Simulation summary

r²SCAN run on Al2AgLa3 (space group P4/mmm) finished: λ at the reflectance dip = 550 nm, reflectivity at the dip = 58 %
r²SCAN run on Al4ZrLa (space group F-43m) finished: λ at the reflectance dip = 520 nm, reflectivity at the dip = 57 %
r²SCAN run on Sc4Se3S (space group Cmmm) finished: λ at the reflectance dip = 440 nm, reflectivity at the dip = 9 %
r2SCAN+rVV10 run on Bi2FeHo6 (space group P-62m) finished: λ at the reflectance dip = 480 nm, reflectivity at the dip = 40 %
r²SCAN run on ZnTa4C3 (space group P6_3/mmc) finished: λ at the reflectance dip = 620 nm, reflectivity at the dip = 52 %
r²SCAN run on Al4Pt13Y6 (space group Im-3m) finished: λ at the reflectance dip = 470 nm, reflectivity at the dip = 40 %
r²SCAN run on Ti3Mn2Ru (space group P4/mmm) finished: λ at the reflectance dip = 490 nm, reflectivity at the dip = 49 %
r²SCAN run on Ag3LaBa2O6 (space group P4/mmm) finished: λ at the reflectance dip = 570 nm, reflectivity at the dip = 9 %
r²SCAN run on GaV2C MAX phase finished: λ at the reflectance dip = 480 nm, reflectivity at the dip = 48 %
r²SCAN run on tetragonal CeC2 finished: λ at the reflectance dip = 480 nm, reflectivity at the dip = 44 %
r2SCAN+rVV10 run on PtY2Te (space group R-3m) finished: λ at the reflectance dip = 560 nm, reflectivity at the dip = 20 %
r²SCAN run on Ga3Cu (space group Immm) finished: λ at the reflectance dip = 660 nm, reflectivity at the dip = 72 %
r²SCAN run on AlFeCu2 (space group P4/mmm) finished: λ at the reflectance dip = 550 nm, reflectivity at the dip = 60 %
r²SCAN run on Sc4PNS2 (space group P2/m) finished: λ at the reflectance dip = 610 nm, reflectivity at the dip = 19 %
r²SCAN run on Al2IrCo2FeMn2 (space group P-4m2) finished: λ at the reflectance dip = 500 nm, reflectivity at the dip = 48 %
r²SCAN run on ScSe (space group P6_3/mmc) finished: λ at the reflectance dip = 400 nm, reflectivity at the dip = 20 %
r²SCAN run on Mg2LaSr (space group P4/mmm) finished: λ at the reflectance dip = 450 nm, reflectivity at the dip = 46 %
r²SCAN run on Pd4MgSc3 (space group R-3m) finished: λ at the reflectance dip = 430 nm, reflectivity at the dip = 27 %
r²SCAN run on YFe6Sn6 (space group P6/mmm) finished: λ at the reflectance dip = 460 nm, reflectivity at the dip = 47 %
r²SCAN run on Al2AuFe (space group P4/mmm) finished: λ at the reflectance dip = 510 nm, reflectivity at the dip = 48 %
r²SCAN run on Cu2LaSrSi2 (space group P-3m1) finished: λ at the reflectance dip = 480 nm, reflectivity at the dip = 28 %
r²SCAN run on YMg9Ag3 (space group C2/m) finished: λ at the reflectance dip = 610 nm, reflectivity at the dip = 65 %
r²SCAN run on Ca3AgIn3Sn2 (space group P-62m) finished: λ at the reflectance dip = 440 nm, reflectivity at the dip = 53 %
r²SCAN run on Sn2ZnPt2NiLa3 (space group Amm2) finished: λ at the reflectance dip = 400 nm, reflectivity at the dip = 44 %
r²SCAN run on Mg2YSi2 (space group I4/mmm) finished: λ at the reflectance dip = 410 nm, reflectivity at the dip = 42 %
r²SCAN run on Pd4YSr (space group F-43m) finished: λ at the reflectance dip = 540 nm, reflectivity at the dip = 50 %
r²SCAN run on CuLaSi (space group P-6m2) finished: λ at the reflectance dip = 520 nm, reflectivity at the dip = 39 %
r²SCAN run on Sn2LaLi (space group Cmcm) finished: λ at the reflectance dip = 550 nm, reflectivity at the dip = 47 %
r²SCAN run on La2Pd4InAl (space group P-3m1) finished: λ at the reflectance dip = 530 nm, reflectivity at the dip = 35 %
r²SCAN run on ScHfNiPt (space group F-43m) finished: λ at the reflectance dip = 400 nm, reflectivity at the dip = 33 %
r²SCAN run on MnFe2Ge (space group F-43m) finished: λ at the reflectance dip = 480 nm, reflectivity at the dip = 42 %
r²SCAN run on Y6P2SeS3 (space group C2/m) finished: λ at the reflectance dip = 530 nm, reflectivity at the dip = 5 %